Q: What does hybrid DFT (HSE06) give for an oxygen vacancy near the a-Al2O3/β-Ga2O3(-201) interface (within a-Al2O3, 5.0 Å beyond interface 1, first shell of 3 Al) (remark: one site in one model)?
A: The total spin magnetic moment (q = +1) is 1 μB, the d(Al–Al), shortest across the vacancy in the +1 charge state is 3.01 Å and the largest local magnetic moment by Hirshfeld analysis, on Al, charge state +1 is 0.39 μB.

Q: What does transition-state theory with Eckart tunneling on ωB97M-V//ωB97X-D3(BJ) give for the gas-phase abstraction Ta(N(CH3)2)5 + CH3 → Ta(CH3NCH2)(N(CH3)2)4 + CH4 (remark: not checked against measurements)?
A: The base-10 logarithm of the high-pressure-limit probability of reaction per collision at 100 °C is -8.1, the base-10 logarithm of the high-pressure-limit probability of reaction per collision at 200 °C is -7.3, the base-10 logarithm of the high-pressure-limit probability of reaction per collision at 300 °C is -6.7 and the base-10 logarithm of the high-pressure-limit probability of reaction per collision at 400 °C is -6.3.

Q: What does DFT (r2SCAN) give for a Pd_{i} center in ordered In0.125Al0.875N in Cm, no. 8 (ordered alloy)?
A: The closest palladium–nitrogen distance, charge state +4 is 2.11 Å, the closest palladium–nitrogen distance, charge state +3 is 2.09 Å, the closest palladium–nitrogen distance, charge state +2 is 2.12 Å, the closest palladium–nitrogen distance, charge state +1 is 2.01 Å and the closest palladium–nitrogen distance, charge state 0 is 2.01 Å.

Q: What does PBEsol ΔSCF on r2SCAN+rVV10 geometries give for a surface Ta atom (bonded to H and 3 N, and to C and Si of the adsorbate; 0.1 Å above the adsorbate-free surface's top heavy atom) beside reacted SiMe3(NMe2) (split into C4H12NSi (on Ta), CH2 (on Ta) and H (on Ta)) on bare θ-TaN(0001), ending in Ta (coverage 1.12 per nm²) (remark: its lab check passed, but had no case like this; the surface is metastable, as it has a lower form; its calibration, in a metal, may not carry over; other products may be lower)?
A: The Ta 4f7/2 BE (vs. E_F, one-point calibration to experiment) is 22.63 eV.

Q: What does DFT-PBEsol give for diffusion of Ru along the Rh(111)–β-Si3N4(0001) coincidence boundary (25:3 surface unit cells, twist angle 30°, in-plane strain in Si3N4 of 2% and 2%) (remark: the same calculation in r2SCAN missed its lab check; an idealized interface; not relaxed in its magnetic state)?
A: The segregation energy referenced to the solute's lowest-energy site in bulk Rh (negative values favor segregation) is -0.09 eV.

Task: estimate the harmonic transition-state theory on rev-vdW-DF2 result for the reaction Al(dmap)I2* → Al(dmap)I* + I* on Al/Cu-terminated η2-CuAl(001) (axes b < c < a) (dmap: 1-dimethylamino-2-propoxide) (remark: this method missed its lab check on barriers).
Answer: log10 of the rate constant of the forward reaction in s⁻¹ at 200 °C 9.9, log10 of the rate constant of the forward reaction in s⁻¹ at 300 °C 10.4, log10 of the rate constant of the forward reaction in s⁻¹ at 400 °C 10.7, log10 of the reverse rate coefficient in s⁻¹ per surface site at 300 °C, for unit coverages of the reacting species 7.5 and log10 γ at 300 °C, γ = reaction probability per gas-surface collision 0.0

Task: estimate the r2SCAN+rVV10//rev-vdW-DF2 result for the reaction Ni(iPr-amd)2* → Ni(iPr-amd)* + iPr-amd* on Al/Ni-terminated NiAl(110) precovered with 21.9 Ni per nm² (1.64 nm² cell, iPr-amd: N,N'-diisopropylacetamidinate) (remark: the same calculation in rev-vdW-DF2 missed its lab check on clean surfaces' barriers; may include the slab's own magnetism; the barrier may be far too high, as the path may not begin at the reactant's lowest pose; the surface itself rearranges; the program warned about an electronic state).
Answer: barrier height from the adsorbed reactant to the transition state 0.45 eV

Task: estimate the hybrid DFT (HSE06) result for near-interface V_Al, Si3N4 on the polar faces of Al0.25Ga0.75N (1.4 Å into Al0.25Ga0.75N from interface 2, N-face Al0.25Ga0.75N (000-1) / Si3N4, 4-fold N coordination) (remark: one site in one model; includes a wider rearrangement of the stack; this method missed its lab check).
Answer: (+1/-1) charge transition level above the a-Si3N4 VBM 1.51 eV and E_C − E_t (+1/-1, a-Si3N4) 2.94 eV

Q: What does rev-vdW-DF2 on r2SCAN+rVV10 geometries give for the reaction As-Se + NH3 → As-NH2 + H-Se of one molecule with one As-Se bond in amorphous-phase As2Se3 (3 typical bonds, averaged) (remark: barely checked against measurements; a learned potential made the glass; probably about 0.2 eV too low, to judge by coupled cluster on molecules; at some sites the attacked bond doesn't fully break; a higher saddle may lie on the way; at some sites a higher saddle may lie on the way)?
A: The relative TS energy ΔE_TS (w.r.t. the gas-phase reactant and guest-free glass) is 1.34 eV.

Q: What does hybrid DFT (HSE06) give for H_{i}–La_{Hf} in zircon-type HfSiO4 (charge -1, spin 1/2, about C1 symmetry, nucleus: H with 2 Si at 1.87 to 2.05 Å, 4 O at 1.91 to 2.14 Å and 1 La at 2.62 Å, part of the defect and with the most spin) (remark: this charge is never the stable one)?
A: The ¹H isotropic hyperfine coupling constant is 1227 MHz, the ¹H anisotropic hyperfine constant b (A∥ = a + 2b) is 4.19 MHz, the spin-up minus spin-down electron count in the atom's Voronoi cell is 0.602 electrons, the l = 0 projected spin population in the atom's PAW sphere is 0.321 electrons and the atomic p spin population ρ_p (PAW sphere) is 0.001 electrons.

Task: estimate the DFT (r2SCAN) result for an O vacancy (charge +2) in amorphous In-Zn oxide (In:Zn = 1:5) (remark: not checked against measurements; a learned potential made the glass; without the cell's charged background, about 0.2 eV higher per unit of positive charge; with the core hole its sign may differ; some sites aren't minima in HSE06; some sites include a lasting rearrangement of the glass).
Answer: site-averaged initial-state chemical shift of the O 1s binding energy (mean for neighbouring O atoms up to 4 Å from the defect, relative to their own defect-free values, 25 defect sites) 0.18 eV, minimum over 25 defect sites of the mean initial-state O 1s core-level binding-energy shift of O atoms within 4 Å of the defect, relative to the same atoms without the defect -0.17 eV and maximum over 25 defect sites of the mean initial-state O 1s core-level binding-energy shift of O atoms within 4 Å of the defect, relative to the same atoms without the defect 0.37 eV

Q: What does DFT (r2SCAN) give for Vac_{Ga}–As_{Ga} in zinc-blende GaAs in F-43m, no. 216 (net magnetization 2 μB (q = +1), 1 μB (q = 0)) (remark: the same atoms are lower as another defect; the spin is unsure; depends on the cell's size)?
A: The configuration coordinate displacement ΔQ for the +1/0 transition is 2.19 amu^½ Å and the largest shift in atomic position between the relaxed +1 and 0 charge states is 0.10 Å.

Task: estimate the r2SCAN+rVV10 result for the band of the skeletal bend at CH bonded to two C and Ru (2 modes per cell) at the reacting site after the step O-H* + RuCpEt(CO)2 → O-Ru(C5H5)(CO)2* + C2H6 on α-cristobalite SiO2(101) slab bearing 4.9 single silanols (≡Si-OH) per square nanometer of surface (slab model with a cell area of 1.6 nm²) (remark: such values missed their lab check in r2SCAN+rVV10; the product may have lower forms).
Answer: harmonic band position averaged over modes with intensities as weights 616 cm⁻¹ and harmonic wavenumber after deuteration (H → D) 575 cm⁻¹

Q: What does optB88-vdW//rev-vdW-DF2 give for the elementary step SiClI2* + * → SiI2* + Cl* on Mo5Si3(110) with Si termination (remark: the same calculation in rev-vdW-DF2 missed its lab check)?
A: The barrier height from the adsorbed reactant to the transition state is 0.49 eV.

Task: estimate the HSE06 (partly with r2SCAN force constants) + T-matrix and Boltzmann transport result for a N_{i} center in zinc-blende Ge0.5Si0.5 (ordered model, q = +1, n_def = 1×10²⁰ cm⁻³, without phonon-carrier scattering) (remark: the same calculation in r2SCAN missed its lab check on dopants that give free carriers; rough, as its electronic state depends on the k-points; the real, disordered material conducts heat much less well).
Answer: mean inverse phonon lifetime at 0.5 THz from defect-induced force-constant changes alone 0.054 ns⁻¹, mean inverse phonon lifetime at 1 THz from defect-induced force-constant changes alone 1.4 ns⁻¹, mean inverse phonon lifetime at 1.5 THz from defect-induced force-constant changes alone 36 ns⁻¹, mean inverse phonon lifetime at 2 THz from defect-induced force-constant changes alone 60 ns⁻¹, mean inverse phonon lifetime at 3 THz from defect-induced force-constant changes alone 62 ns⁻¹ and mean inverse phonon lifetime at 4 THz from defect-induced force-constant changes alone 61 ns⁻¹

Q: What does r2SCAN+rVV10 give for the band of the wag of NH2 bonded to Hf and Si (the lower in wavenumber of 2 such; one mode per cell) at the reacting site after the step N-H* + N-HfCl3* → (N)2HfCl2* + HCl (earlier: HfCl4 binds at N-H and loses Cl as HCl) on (0001) face of beta-Si3N4 carrying 6.0 NH2 sites and 6.0 NH sites per nm² (slab model with a cell area of 1.5 nm²) (remark: not checked against measurements; the product may have lower forms; less sure, as it couples to atoms that were held)?
A: The surface-normal component of the infrared intensity per cell is 8.6 km/mol.

Task: estimate the RPBE at r2SCAN's lattice result for Zn_{Ga}–N_{P} in zinc-blende GaP in F-43m, no. 216 (charge -1, C3v symmetry, local vibrational mode: the highest of 2, 2-fold degenerate).
Answer: harmonic frequency calculated in the 64-atom host supercell with one k-point 514 cm⁻¹

Task: estimate the RPBE on r2SCAN+rVV10 geometries result for (001)-oriented polar orthorhombic ZrO2 (space group Pca2_1) between short-circuited (110)-oriented tungsten electrodes (8 cation planes thick, bcc W strained to fit the film, abrupt single-domain model, polarization counted from cubic fluorite, polarized from bottom to top, with one O moved from the film's outermost layer into the electrode at the bottom interface, one per 80 Å², neutral cell) (remark: the same calculation in r2SCAN+rVV10 missed its lab check).
Answer: total-energy change for uptake of that oxygen atom by the electrode 2.80 eV

Task: estimate the DFT (r2SCAN) result for a vacancy on the Ga site near the interface of Al2O3 and As-terminated In0.5Ga0.5As (001) (depth 2.4 Å into In0.5Ga0.5As from interface 1 (top As-terminated In0.5Ga0.5As(001)/Al2O3 interface), bonded to 4 As) (remark: one site in one model; one charge is only metastable; includes a wider rearrangement of the stack; not converged with the cell's size; a lower state of another sort isn't counted; the same calculation in HSE06 missed its lab check).
Answer: 0/-1 CTL relative to the In0.5Ga0.5As VBM -0.80 eV

Task: estimate the r2SCAN+rVV10 result for the reaction Sc* + 3 F* + 3 CH3OH(g) → Sc vacancy + Sc(OCH3)3(g) + 3 HF(g) at a top Sc atom (originally bonded to 6 F) on sixfold-coordinated site on ScF3(100) (in-plane supercell area: 1.62 nm2) (remark: this method missed its lab check on which materials etch; includes a rearrangement of the surface; the vacancy's form may be peculiar to r2SCAN+rVV10).
Answer: overall reaction energy per atom removed 6.19 eV

Q: What does r2SCAN ΔSCF on HSE06 geometries give for an O atom (bonded to 2 Hf at 1.90 to 1.94 Å with an angle of 142°; 0.8 Å from the defect's centre; 2.4 Å into the amorphous HfO2 from the interface at the Ga face (0001) of GaN) at an O vacancy (charge 0; 2.5 Å into the amorphous HfO2 from the interface at the Ga face (0001) of GaN) in a stack of HfO2 layer on the (0001) surface of GaN (remark: atoms' shifts narrowly missed their lab check; one small model of the interface; atoms move off their sites)?
A: The O 1s binding energy shift with respect to the same atom without the defect is -0.97 eV.

Task: estimate the binary-encounter-Bethe (BEB) theory on G0W0 levels//ωB97X-D3(BJ) result for gaseous VF5 (name: vanadium pentafluoride) (remark: not checked against measurements).
Answer: 20 eV total electron ionisation (EI) cross-section 1.07 Å², 30 eV total electron ionisation (EI) cross-section 3.80 Å², 50 eV total electron ionisation (EI) cross-section 6.82 Å², 70 eV total electron ionisation (EI) cross-section 8.20 Å², 100 eV total electron ionisation (EI) cross-section 8.96 Å² and 200 eV total electron ionisation (EI) cross-section 8.45 Å²

Q: What does LAK on r2SCAN geometries give for a Ga atom (bonded to 4 O; 3.94 Å from the defect) at an O vacancy (charge 0; the missing O was bonded to 2 In and 2 Ga; nearest metals Ga at 1.7 Å, In at 2.3 Å, Ga at 2.4 Å, In at 2.5 Å and Ga at 3.5 Å) in amorphous oxide of In and Ga in the atomic ratio 3:1 (remark: such values missed their lab check; a learned potential made the glass; the structure isn't a minimum in HSE06; it may ionize in a larger cell)?
A: The ⁷¹Ga quadrupolar coupling constant C_Q is 22.5 MHz.

Task: estimate the PBEsol on r2SCAN geometries result for an extra Rh atom in amorphous Na2Si2O5 (charge 0, mean over cells' lowest sites) (remark: not checked against measurements; a learned potential made the glass).
Answer: solution energy with bulk rhodium as the reference state 3.52 eV and incorporation energy relative to an isolated Rh atom -3.16 eV

Task: estimate the DFT (r2SCAN) result for Nb on Cu's site in amorphous Cu50Zr50 (mean over sites) (remark: not checked against measurements; a learned potential made the glass).
Answer: E_f of the substitutional defect relative to bulk Nb and bulk Cu 1.16 eV

Task: estimate the r2SCAN+rVV10 result for initially bare Mo(100), after adsorbing 5.1 Br per nm² (0.79 nm² cell) (remark: r2SCAN+rVV10's magnetism here may be an artefact).
Answer: q_Br from Bader charge analysis, averaged over added Br with 4 Mo in the first coordination shell -0.60 e and average Br–Mo bond length of added Br bonded to 4 Mo 2.881 Å

Q: What does DFT (r2SCAN) give for layered hexagonal (held flat) GaN with Zn on 4.17% of the cation sites and Ge on 4.17% of the cation sites (stress-free, one quasi-random Ga44Zn2Ge2N48 cell) (remark: not checked against measurements)?
A: The a is 3.301 Å and the unit-cell parameter c is 4.752 Å.

Task: estimate the DD-PBE0 on HSE06 geometries result for an Ir_{Al} center in alpha-Al2O3 (charge -2, spin 1, about C3 symmetry, nucleus: Al with 6 O at 1.91 to 1.93 Å, 2.7 Å from the atom with the most spin) (remark: this charge is never the stable one).
Answer: ²⁷Al C_Q 1.82 MHz and spin-up minus spin-down electron count in the atom's Voronoi cell -0.004 electrons

Task: estimate the r2SCAN+rVV10 result for a surface Hf atom (bonded to 6 O, and to N of the adsorbate; 1.1 Å below the adsorbate-free surface's top heavy atom) beside the adsorbed product of the step O-Hf(C5H5)(NMe2)2* + H2O → O-Hf(C5H5)(NMe2)(OH)* + HNMe2 (earlier: HfCp(NMe2)3 binds at O-H and loses NMe2 as HNMe2) on hydroxylated m-HfO2(001) slab with 7.6 bridge-bonded OH per nm² of surface (surface coverage 0.95 nm⁻²) (remark: the product may have lower forms).
Answer: shortest Hf–O bond length 2.01 Å, max. Hf-O bond distance 2.28 Å and Hf–N(ads) bond length 2.42 Å

Q: What does rev-vdW-DF2 give for an adlayer of RhCp on Rh(100) (periodic surface cell of 1.16 square nanometres) (remark: at best metastable in rev-vdW-DF2)?
A: The work function for an areal density of 5.2 adsorbates per nm² is 3.92 eV and the average net Bader charge on each adsorbate at 5.2 nm^-2 is -0.03 e.

Q: What does r2SCAN+rVV10//rev-vdW-DF2 give for the reaction Ni(acac)2* → Ni(CH3C(O)CHC(CH2)O)(acac)* + H* on Ni/Si-terminated NiSi(111) precovered with 5.2 Cl per nm² (1.54 nm² cell, acac: acetylacetonate) (remark: the same calculation in rev-vdW-DF2 missed its lab check on clean surfaces' barriers; the layer rearranges into a higher form than its reference, and a lower one may exist; the search may have missed a lower arrangement of the layer)?
A: The barrier height from the adsorbed reactant to the transition state is 1.40 eV.

Task: estimate the rev-vdW-DF2 result for the reaction Ru(C2H5)Cp(CO)2* → Ru(C2H5)(CO)2* + (Cp)* on Ru(0001) precovered with 7.5 CO per nm² (periodic surface cell of 1.59 square nanometres) (remark: DFT didn't follow the whole path).
Answer: d_TS(Ru-C), breaking bond 2.25 Å, imaginary frequency of the transition state (magnitude, rigid slab) 79 cm⁻¹, net Bader charge of the adsorbate at the transition state -0.81 e and E_ZPE(TS) − E_ZPE(IS) -0.13 eV